Computed values

We ran transition-state theory on rev-vdW-DF2//r²SCAN+rVV10 (no better than guessing on published processes) on the initial uptake of tetrakis(dimethylamido)molybdenum after the inhibitor acetic acid (100 Pa; a full layer wherever it stays) on adsorbate-free TiN(100) paired with non-crystalline SiO2 bearing 4.1 OH per square nanometre (precursor at 10 Pa) (remark: this method missed its lab check on sticking probabilities; first steps on ideal surfaces, not a film's selectivity; one patch of a glass that a learned potential made; the limits are for a further step that takes 1 s or no time; the slab has a lower form; this approach missed its lab check on selectivity; uptake on SiO2 is rough; uptake on TiN(100) may be too low) and found that its lower limit of log10 of the uptake rate on TiN(100) over that on SiO2 at 150 °C is -35.2 and its upper-bound log10 uptake-rate ratio TiN(100)/SiO2 at 150 °C is -31.5.